Calculated properties

triclinic Bi3Sn2Cs6Sb3 [P1] was studied in PBEsol (remark: doubtful: it relaxed to a cell whose proportions differ from the given one's by over 8%), where its volume per atom equals 44.8 Å³/atom. orthorhombic ordered Zr2ZnIn0.5Ga0.5 [Cmmm] was studied in MACE-MPA-0 (machine-learned potential), where its volume per atom equals 19.5 Å³/atom.